Computed values

## Mg2AgF5 (space group Cmcm)
r²SCAN+D3(BJ) results
volume: 12 Å³ per atom

## tetragonal Co3Mn2Pd2Ni (space group P-4m2, No. 115)
MACE-MPA-0 (machine-learned potential) results
volume: 13 Å³ per atom